Formula & System & Method & Remark & Result \\
\hline
bare GaAs(110) & C atom (bonded to 3 H and N; one of 8 alike) of intact adsorbed Ti(NMe2)4, coverage 0.74 per nm² & r²SCAN+rVV10 & - & shortest bond length C-H 1.09 Å; longest bond length C-H 1.10 Å; bond length C-N 1.45 Å; height above the adsorbate-free surface's top heavy atom 5.3 Å \\
hydroxylated α-Al2O3(0001), with 15.3 bridging OH per nm² & C atom (in a molecule with no bond to the surface; bonded to 2 H and 2 C; one of 2 alike) of intact adsorbed tricarbonyl(1,3-cyclohexadiene)ruthenium, coverage 0.73 per nm² & r²SCAN+rVV10 & - & shortest bond length C-H 1.09 Å; longest bond length C-H 1.10 Å; shortest bond length C-C 1.51 Å; longest bond length C-C 1.54 Å; height above the adsorbate-free surface's top heavy atom 5.4 Å \\
bare W(110) & C atom (bonded to 3 H and Al, and to W of the surface; one of 3 alike) of intact adsorbed AlMe3, coverage 0.88 per nm² & r²SCAN+rVV10 & at best metastable, as a reacted form is lower & shortest bond length C-H 1.09 Å; longest bond length C-H 1.12 Å; bond length C-Al 2.00 Å; bond length C-W (to the surface) 2.64 Å; height above the adsorbate-free surface's top heavy atom 2.7 Å \\
hydroxylated h-La2O3(0001) with 10.0 OH nm⁻² & C atom (in C6H16N2Zr; bonded to 2 H, N and C; one of 2 alike) of the adsorbed product of the step O-H* + O-Zr(NEtMe)3* → (O)2Zr(NEtMe)2* + HNEtMe (earlier: Zr(NEtMe)4 binds at O-H and loses NEtMe as HNEtMe), adsorption density 0.83 nm⁻² & r²SCAN+rVV10 & one of several forms of this termination; the surface is metastable, as it has a lower form; the product may have lower forms & shortest bond length C-H 1.10 Å; longest bond length C-H 1.11 Å; bond length C-N 1.46 Å; bond length C-C 1.53 Å; height above the adsorbate-free surface's top heavy atom 2.5 Å \\
hydroxylated anatase TiO2(001), with 4.7 terminal OH per nm² & C atom (in C12H21O2Ti; bonded to 3 H and O; one of 2 alike) of the adsorbed product of the step O-H* + Ti(C5Me5)(OMe)3 → O-Ti(C5Me5)(OMe)2* + MeOH, coverage 0.78 per nm² & r²SCAN+rVV10 & the real surface's full reconstruction is left out; the product may have lower forms & shortest bond length C-H 1.09 Å; longest bond length C-H 1.10 Å; bond length C-O 1.41 Å; height above the adsorbate-free surface's top heavy atom 2.7 Å \\
bare Ti(0001) surface & C atom (in C5H7O; bonded to 3 H and C; one of 2 alike) of reacted acetylacetone (enol) (split into C5H7O (on Ti), O (on Ti) and H (on Ti)), adsorption density 0.84 nm⁻² & r²SCAN+rVV10 & other products may be lower & shortest bond length C-H 1.09 Å; longest bond length C-H 1.10 Å; bond length C-C 1.51 Å; height above the adsorbate-free surface's top heavy atom 2.8 Å \\
bare β-Si3N4(0001) & C atom (bonded to 3 H and N; one of 4 alike) of intact adsorbed W(NtBu)2(NMe2)2, coverage 0.67 per nm² & r²SCAN+rVV10 & the surface is metastable, as it has a lower form; partly dissociated, with a bond stretched by over 18% & shortest bond length C-H 1.08 Å; longest bond length C-H 1.09 Å; bond length C-N 1.49 Å; height above the adsorbate-free surface's top heavy atom 1.7 Å \\
OH-terminated m-HfO2(-111) (terminal OH: 2.3 nm⁻², bridging OH: 2.3 nm⁻²) & C atom (in C2H6Al; bonded to 3 H and Al) of the adsorbed product of the step O-H* + AlMe3 → O-AlMe2* + CH4, adsorption density 0.76 nm⁻² & r²SCAN+rVV10 & the product may have lower forms & shortest bond length C-H 1.09 Å; longest bond length C-H 1.10 Å; bond length C-Al 1.95 Å; height above the adsorbate-free surface's top heavy atom 2.2 Å \\
Si(100)-(2×1):H,OH with one of each on every dimer and all OH along the same edge of the row & C atom (in C12H31MoN4; bonded to 3 H and N; C-N 1.46 Å; one of 2 alike) of reacted Mo(NtBu)2(NMe2)2 (turned into C12H31MoN4 (with H from the slab, on O)), adsorption density 0.42 nm⁻² & r²SCAN+rVV10 & the surface is metastable, as it has a lower form; other products may be lower & shortest bond length C-H 1.09 Å; longest bond length C-H 1.10 Å; height above the adsorbate-free surface's top heavy atom 1.7 Å \\
silanol-terminated SiO2 (α-cristobalite, (101) face) with 4.9 single ≡Si–OH sites per nm² & C atom (in C7H17HfN2O2; bonded to 3 H and N; one of 2 alike) of the adsorbed product of the step O-Hf(NEtMe)3* + HCOOH → O-Hf(NEtMe)2(O2CH)* + HNEtMe (earlier: Hf(NEtMe)4 binds at O-H and loses NEtMe as HNEtMe), adsorption density 0.61 nm⁻² & r²SCAN+rVV10 & the product may have lower forms & shortest bond length C-H 1.09 Å; longest bond length C-H 1.10 Å; bond length C-N 1.47 Å; height above the adsorbate-free surface's top heavy atom 1.3 Å \\
bare TiN(100) & C atom (bonded to 3 H and C) of intact adsorbed HNEtMe, coverage 0.86 per nm² & r²SCAN+rVV10 & - & shortest bond length C-H 1.09 Å; longest bond length C-H 1.10 Å; bond length C-C 1.52 Å; height above the adsorbate-free surface's top heavy atom 3.1 Å \\
bare Pd(111) surface & C atom (bonded to 3 H and N; one of 6 alike) of intact adsorbed HfCp(NMe2)3, adsorption density 0.95 nm⁻² & r²SCAN+rVV10 & - & shortest bond length C-H 1.09 Å; longest bond length C-H 1.11 Å; bond length C-N 1.47 Å; height above the adsorbate-free surface's top heavy atom 2.8 Å \\